First-principles data

GaSb(110)/Dy2O3(110) junction; r2SCAN+rVV10; work of separation: 0.58 J/m^2; smallest cross-interface atomic separation: 1.88 Å; interface dipole (ID): 1.35 eV